Calculated properties

Q: What does LAK with a full core hole on r²SCAN geometries give for an O atom (neighbours Ga at 1.77 Å (which has 3 O), Zn at 1.96 Å (4 O), In at 2.19 Å (5 O); 3.48 Å from the defect) at an O vacancy (charge +2; the missing O was bonded to 1 Ga and 2 Zn; nearest metals Zn at 2.2 Å, Ga at 2.7 Å, Zn at 2.8 Å, Zn at 3.0 Å and Ga at 3.5 Å) in a-InGaZnO4 model prepared by cooling at 3 K/ps (remark: such values missed their lab check; a learned potential made the glass; includes a lasting rearrangement of the glass)?
A: The O K-edge XAS onset shift vs. the same atom in the defect-free structure is -0.37 eV and the O K-edge XAS spectral centroid relative to that of the same atom in the absence of the defect is -0.07 eV.